Ga2Se3S2 (space group Cm)
functional: HSE06
Debye temperature (elastic): 238.6 K